DFT results

sodium barium bismuth hydride (Na2BaBiH) [No. 123] by r2SCAN+rVV10 shifted to the HSE06 gap -> long-wavelength index of refraction 3.03, ε_inf 9.19, real part of the complex refractive index at 589 nm 3.63, Δn (long-wavelength limit) 0.189, birefringence at 589 nm 0.149, direct absorption onset at α = 1 μm⁻¹ 1.17 eV
iron germanide (Fe2Ge3) [No. 54] by r²SCAN -> C44 52.4 GPa, C55 75.6 GPa, C66 109 GPa